DFT results

* orthorhombic Sn₃CuO₄ (space group Amm2), on the lattice of CdSn3O4: rVV10 (remark: without LO-TO splitting) highest zone-center phonon 484 cm⁻¹
* TaWV2S8 (space group P3m1): vdW-DF-cx magnetic moment 0.1 μB per atom